| Formula | System | Functional | Remark | Result |
|---|---|---|---|---|
| underdense amorphous InGaZnO4 of density 5.53 g/cm³ | O atom (bonded to 1 In, 2 Ga and 1 Zn at 1.94 to 2.23 Å), defect-free, quenched sample 2 | HSE06 on r²SCAN geometries | such values missed their lab check; a learned potential made the glass | quadrupole coupling C_Q of ¹⁷O -3.27 MHz |
| amorphous In-Ga-Zn oxide (In:Ga:Zn = 4:2:3) | O atom (bonded to 1 In, 1 Ga and 2 Zn; 3.80 Å from the defect) at interstitial H (charge +1; as a hydroxyl; nearest metals Ga at 2.5 Å, In at 2.5 Å, In at 2.6 Å, Ga at 2.7 Å and In at 2.8 Å) | HSE06 on r²SCAN geometries | such values missed their lab check; a learned potential made the glass | quadrupole coupling C_Q of ¹⁷O -2.75 MHz |
| amorphous Ga2O3 | O atom (bonded to 3 Ga; 3.29 Å from the defect) at an O vacancy (charge +2; the missing O was bonded to 3 Ga; nearest metals Ga at 2.3 Å, Ga at 2.4 Å, Ga at 2.7 Å, Ga at 3.0 Å and Ga at 3.3 Å) | r2SCAN | such values missed their lab check; a learned potential made the glass | quadrupole coupling C_Q of ¹⁷O 6.35 MHz; field-gradient asymmetry η 0.29 |
| amorphous oxide with a metal composition of In:Ga:Zn = 2:1:2 | O atom (bonded to 3 In and 1 Zn at 2.02 to 2.24 Å), defect-free, quenched sample 2 | HSE06 on r²SCAN geometries | such values missed their lab check; a learned potential made the glass | quadrupole coupling C_Q of ¹⁷O -2.42 MHz |
| amorphous gallium-zinc oxide (1:2 Ga:Zn) | O atom (bonded to 1 Ga and 3 Zn; 3.09 Å from the defect) at interstitial H (charge +1; as a hydroxyl; nearest metals Zn at 2.5 Å, Zn at 2.5 Å, Zn at 2.7 Å, Zn at 2.9 Å and Zn at 3.2 Å) | r2SCAN | such values missed their lab check; a learned potential made the glass; includes a lasting rearrangement of the glass | quadrupole coupling C_Q of ¹⁷O 2.04 MHz; field-gradient asymmetry η 0.40 |
| amorphous indium-zinc oxide (1:5 In:Zn) | O atom (bonded to 1 In and 3 Zn at 2.00 to 2.08 Å), defect-free, quenched sample 2 | r2SCAN | such values missed their lab check; a learned potential made the glass | quadrupole coupling C_Q of ¹⁷O 1.63 MHz; field-gradient asymmetry η 0.67 |
| amorphous oxide with a metal composition of In:Ga:Zn = 2:1:1 | O atom (bonded to 1 In, 1 Ga and 2 Zn; 2.97 Å from the defect) at an O vacancy holding two H (charge +2; as one H on metal and a hydroxyl; the missing O was bonded to 4 In; nearest metals In at 2.0 Å, In at 2.3 Å, In at 2.4 Å, In at 2.7 Å and In at 3.6 Å) | HSE06 on r²SCAN geometries | such values missed their lab check; a learned potential made the glass | quadrupole coupling C_Q of ¹⁷O 3.15 MHz |
| amorphous oxide with a metal composition of In:Ga:Zn = 1:1:4 | O atom (bonded to 1 Ga and 2 Zn; 3.14 Å from the defect) at interstitial H (charge -1; as H on metal; nearest metals Zn at 1.7 Å, In at 1.8 Å, Zn at 2.6 Å, Ga at 3.2 Å and Zn at 3.2 Å) | LAK on r²SCAN geometries | such values missed their lab check; a learned potential made the glass; usually not the lowest form at this charge | quadrupole coupling C_Q of ¹⁷O 3.38 MHz |
| amorphous oxide with a metal composition of In:Ga:Zn = 1:3:6 | O atom (bonded to 1 In and 3 Zn at 1.97 to 2.10 Å), defect-free, quenched sample 1 | LAK on r²SCAN geometries | such values missed their lab check; a learned potential made the glass; the sign means little, as η is near 1 | quadrupole coupling C_Q of ¹⁷O -2.09 MHz |
| amorphous gallium-zinc oxide (1:1 Ga:Zn) | O atom (bonded to 1 Ga and 3 Zn at 1.87 to 2.09 Å), defect-free, quenched sample 1 | LAK on r²SCAN geometries | such values missed their lab check; a learned potential made the glass | quadrupole coupling C_Q of ¹⁷O -3.50 MHz |
| amorphous oxide with a metal composition of In:Ga:Zn = 2:2:1 | O atom (bonded to 1 In, 2 Ga and 1 Zn; 3.31 Å from the defect) at interstitial H (charge -1; as a hydroxyl; nearest metals Ga at 2.3 Å, In at 2.4 Å, In at 2.4 Å, Zn at 2.5 Å and Ga at 2.5 Å) | r2SCAN | such values missed their lab check; a learned potential made the glass; it may ionize in a larger cell; metals trap two of the electrons, and in HSE06 such forms are almost never as stable as charge +1 | quadrupole coupling C_Q of ¹⁷O -2.36 MHz; field-gradient asymmetry η 0.59 |
| amorphous oxide with a metal composition of In:Ga:Zn = 3:1:1 | O atom (bonded to 3 In and 1 Zn; 3.09 Å from the defect) at an O vacancy holding one H (charge -1; as H on metal; the missing O was bonded to 2 In and 1 Zn; nearest metals Ga at 1.1 Å, Zn at 1.8 Å, Zn at 2.0 Å, In at 3.3 Å and Zn at 3.4 Å) | HSE06 on r²SCAN geometries | such values missed their lab check; a learned potential made the glass; it may ionize in a larger cell; metals trap two of the electrons, and in HSE06 such forms are almost never as stable as charge +1 | quadrupole coupling C_Q of ¹⁷O 3.39 MHz |